First-principles data

Ga2AlP3 (P63mc); DFT-r2SCAN; ΔH_f: -0.60 eV per atom
ThPd₆O₈ (Fm3̄m); SCAN; ΔH_f: -1.31 eV per atom
AuFe₄Cu₃O₈ (R3̄m); PBE0; ΔH_f: -1.23 eV per atom
PbGeTe₂ (R3m); r²SCAN+rVV10; ΔH_f: -0.23 eV per atom
Sn₄Zn₃O₇ (Cmc2₁); DFT-HSE06; ΔH_f: -1.34 eV per atom
rock-salt tin monoselenide (Fm3̄m); r²SCAN+rVV10; ΔH_f: -0.44 eV per atom; vs observed: SnSe (Pnma): formation enthalpy = -0.477 eV/atom (298 K)
NbTaZnO₆ (P1); DFT-r2SCAN; ΔH_f: -2.64 eV per atom
ordered Ge₀.₅Si₂.₅As₂ (C2/m); DFT-r2SCAN; ΔH_f: -0.06 eV per atom